Within r2SCAN meta-GGA, ZrPdAg (space group P63/mmc) is found to have an average Bader volume per Zr atom of 13.9 Å^3, an average Bader volume per Pd atom of 21.4 Å^3 and an average Bader volume per Ag atom of 19.0 Å^3. MnFe$_5$Co$_6$ (space group Immm, No. 71) was studied in r2SCAN meta-GGA, where its nearest-neighbour bond length d(Fe–Co) equals 2.45 angstrom and its nearest-neighbour bond length d(Mn–Co) equals 2.48 angstrom. ordered CdSn$_{0.5}$Si$_{0.5}$As$_2$ (space group I$\bar{4}$2m, No. 121) was studied in r2SCAN+rVV10, where its D(E$_F$) equals 0.015 per eV per atom. Sc$_5$ZrIr$_4$ (space group P4/mmm, No. 123) was studied in r2SCAN meta-GGA, where its D(E$_F$) equals 0.54 per eV per atom.